* bare Mo(110) versus methylated amorphous SiO2 (SiOCH model) with 2.8 Si-CH3 per nm² and 1.4 OH per nm², initial uptake of MoCl5 after the inhibitor 3-hexyne (100 Pa; a full layer wherever it stays), P_prec = 10 Pa: transition-state theory on optB88-vdW//r2SCAN+rVV10 (no better than guessing on published processes) (remark: r2SCAN+rVV10 missed its lab check on sticking probabilities; first steps on ideal surfaces, not a film's selectivity; one patch of a glass that a learned potential made; the slab may have a lower form; this approach missed its lab check on selectivity; uptake on Mo(110) is rough) log10 of the uptake rate on Mo(110) over that on SiOCH (250 °C) 1.5